With r²SCAN+rVV10, we obtain for a 2D form of magnesium diiodide (R$\bar{3}$m, No. 166) (number of layers: 3) a cleaving energy of 0.19 J/m2.
Calculations on the (110) facet of Ga$_{2}$PBi (I$\bar{4}$2d, No. 122) (4.2 Å slab) with PET-MAD-S 1.6 (machine-learned potential) yield a surface energy σ of 0.43 J/m2.
With DFT (PBEsol), we obtain for the (001) facet of Ti$_{2}$Co$_{7}$ (Fmmm, No. 69) (11.6 Å slab) a work function of 4.95 eV.
Calculations on Mg$_{5}$Zr$_{4}$ (I4/mmm, No. 139) with SG4 yield an E$_{form}$ of 0.01 eV per atom.
Calculations on a Te$_\text{S}$ center (site 2 of 3) in BeZn$_{5}$S$_{3}$Se$_{3}$ (Cm, No. 8) (1 in every 9 substituted) with r²SCANh yield a calculated largest spacing between adjacent energy levels near the Fermi level of 2.958 eV and a calculated HOMO-LUMO energy gap ΔE$_{HL}$ of 2.958 eV.
Calculations on the (101) facet of SrB$_{2}$C$_{2}$ (I4/mcm, No. 140) (8.9 Å slab) with HSE06 hybrid DFT yield an EA of 2.87 eV.
Calculations on the (111) facet of vanadium metal (Im$\bar{3}$m, No. 229) (7.7 Å slab) with DFT-LDA yield a work function of 4.01 eV. Measurements on V (bcc, Im-3m) find a work function of 4.3 eV (photoelectric emission).
With optPBE-vdW, we obtain for Mg$_{2}$Y$_{3}$Au$_{2}$AgIn (Amm2, No. 38) a calculated energy band gap of 0.00 eV.
Calculations on a Zn$_\text{Zr}^{0}$ center (next to 3 Sc, 12 Zn and 1 Zr) in ScZr$_{3}$Zn$_{8}$ (P3m1, No. 156) (relative to the pure elements, supercell of 36 atoms) with r2SCAN meta-GGA yield a formation energy E$_{f}$ of 0.20 eV.
Calculations on the (001) facet of Ta$_{10}$W (C2/m, No. 12) (12.3 Å slab) with r²SCAN+D3(BJ)-ATM yield an electronic density of states near the Fermi level (within about 0.2 eV) of 1.192 states/eV per atom.
With DFT (PBEsol), we obtain for a W$_\text{Hf}$ center in ScHfPt$_{4}$In$_{2}$ (P$\bar{6}$m2, No. 187) (1 in every 4 substituted) an electronic density of states near the Fermi level (within about 0.4 eV) of 0.496 states/eV per atom.
With r²SCAN+SOC, we obtain for the (110) facet of MgPtCuIn (F$\bar{4}$3m, No. 216) (9.0 Å slab) a surface energy σ of 0.94 J/m2.
With r2SCAN meta-GGA, we obtain for In12Ga4P4As11Te (P3m1) a calculated largest spacing between adjacent energy levels near the Fermi level of 0.231 eV and a calculated HOMO-LUMO energy gap ΔE$_{HL}$ of 0.000 eV.
With HSE06 hybrid DFT, we obtain for CdZn$_{6}$Te$_{7}$ (R3m, No. 160) a lattice constant a of 4.384 Å and a unit-cell edge length c of 75.41 Å.
Calculations on a C$_\text{i}^{0}$ center in Sr$_{3}$MgY$_{3}$S$_{8}$ (R$\bar{3}$m, No. 166) (30-atom supercell) with r2SCAN meta-GGA yield a greatest distance moved by any host atom of 1.214 Å.
Calculations on a Sb$_\text{Se}$ center (site 2 of 3) in Hg$_{6}$SSe$_{5}$ (C2, No. 5) (1 in every 15 substituted) with r²SCAN+rVV10 yield a calculated largest spacing between adjacent energy levels near the Fermi level of 0.355 eV and a calculated HOMO-LUMO energy gap ΔE$_{HL}$ of 0.172 eV.